crystal, space group, system, method, remark, result
GaAs, P63mc, "slip by 1/3[-12-10] on (10-10), between atomic planes 2.31 Å apart", DFT (r2SCAN), not checked against measurements, unstable stacking fault energy (also relaxed sideways) 1057 mJ/m²; fraction of the slip at the energy's maximum (also relaxed sideways) 0.5
GaP, F-43m, "1/6[11-2](111) slip, slip between the narrowly spaced planes (glide set), biaxial in-plane strain of −2%", PBEsol on r²SCAN geometries, not checked against measurements, unstable stacking fault energy (relaxed only along the normal) 1516 mJ/m²; fault energy after the whole slip (relaxed only along the normal) 21.9 mJ/m²